Calculated properties

According to PBE0-D3(BJ)/SMD//B3LYP-D4, hydrolytic Si–N scission mediated by aqueous H3PO4 in a Si(NHSiH3)(NH2)2-NHSiH3 cluster representing silicon nitride (1 M etchant, 3 more waters treated explicitly, associative channel) (remark: this method missed its lab check) has a complexation free energy at 25 °C (reactant complex minus separated reactants) of -23.4 kJ/mol, a G_rel of the 1st TS (forming Si–O bond, 25 °C, zero at separated reactants) of 15.5 kJ/mol, a G(first intermediate, adduct) − G(separated reactants) at 25 °C of -4.6 kJ/mol, a relative Gibbs energy of TS2 (hydrogen transfer, 25 °C, separated reactants as zero) of -0.4 kJ/mol, a relative Gibbs energy of the adduct INT2 (25 °C, separated reactants as zero) of 2.1 kJ/mol and a ΔG(INT3, adduct) vs. separated reactants at 25 °C of -56.3 kJ/mol.